DFT results

At the PBEsol level, PdCu$_2$Sb$_2$ [P2$_1$/m] shows a density of 9.03 g/cm³ and a states at Fermi level of 0.35 per eV per atom.

At the r2SCAN level, Ta$_7$Ir$_6$Cu [P4/mmm] shows a density of 18.76 g/cm³, an energy above competing phases of 63 meV/atom, a cohesive energy of 7.84 eV/atom and a states at Fermi level of 0.73 per eV per atom.

According to r2SCAN, MgCr$_2$C [P$\bar{3}$m1] has a density of 4.32 g/cm³, a cohesive energy of 3.99 eV/atom and a states at Fermi level of 0.048 per eV per atom.

According to r2SCAN, FeRh$_2$Al$_3$ [P4/mmm] has a density of 7.31 g/cm³, an energy above competing phases of 22 meV/atom, a cohesive energy of 5.22 eV/atom and a states at Fermi level of 0.33 per eV per atom.

According to r2SCAN, Au7Sn2C [P42/mmc] has a density of 14.04 g/cm³, an energy above competing phases of 300 meV/atom, a cohesive energy of 3.56 eV/atom and a states at Fermi level of 0.33 per eV per atom.

At the r2SCAN level, Li5NbO4 [P1] shows a density of 3.58 g/cm³, an energy above competing phases of 110 meV/atom and a cohesive energy of 4.69 eV/atom.

At the r2SCAN level, TcAu$_2$Tl$_5$ [P321] shows a density of 11.91 g/cm³, an energy above competing phases of 72 meV/atom, a cohesive energy of 2.91 eV/atom and a states at Fermi level of 0.44 per eV per atom.

According to r2SCAN, K$_2$Na$_3$B$_3$ [I4/mmm] has a density of 1.10 g/cm³, an energy above competing phases of 82 meV/atom, a cohesive energy of 2.91 eV/atom and a states at Fermi level of 0.32 per eV per atom.

At the r2SCAN+rVV10 level, Y$_4$FeAs$_4$O [R$\bar{3}$m] shows a density of 6.19 g/cm³, an energy above competing phases of 356 meV/atom, a cohesive energy of 5.28 eV/atom and a states at Fermi level of 0.28 per eV per atom.

At the r2SCAN level, HfIrZnAl [F$\bar{4}$3m] shows a density of 12.30 g/cm³ and a cohesive energy of 5.37 eV/atom.

According to r2SCAN, NiPd$_5$ [C2/m] has a density of 11.33 g/cm³, an energy above competing phases of 18 meV/atom, a cohesive energy of 4.19 eV/atom and a states at Fermi level of 0.86 per eV per atom.

At the r2SCAN level, zinc metasilicate [C2/c] shows a density of 4.38 g/cm³, an energy above competing phases of 150 meV/atom and a cohesive energy of 5.27 eV/atom. Measurements on ZnSiO3 (amorphous) find a density of 3.86 g/cm³ (glass).